| formula | space group | system | theory | result |
|---|---|---|---|---|
| Zr3CTe | Pnma | - | r2SCAN+rVV10 | net magnetic moment μ 0.00 Bohr magnetons per atom |
| BaBe₃O₄ | P6̄2c, no. 190 | - | r²SCAN | K_0 144 GPa |
| Li4LaPd2 | P42/mnm | (211) surface, slab: large | RPBE | oxygen adsorption energy calculated with the RPBE functional -2.30 eV |
| BaMg₂ | P6₃/mmc, no. 194 | (0001)-oriented surface | r²SCAN | WF 2.23 eV |
| CdAsP | Pna21 | - | r2SCANh | atomic volume 25.1 A^3/atom |
| Sr₃Fe₂O₅ | Immm, no. 71 | - | HSE | theoretical minimum direct energy gap 2.28 eV |
| Cd₅Al₂Te₈ | I4̄m2, no. 119 | - | r2SCAN+rVV10 | density 5.44 g/cm3; formation energy with respect to competing phases 15 meV/atom; cohesive energy E_c 2.78 eV atom⁻¹ |
| Sc3GeSe2 | Immm | - | RPBE | nitrogen adsorption energy calculated with the RPBE functional 0.01 eV |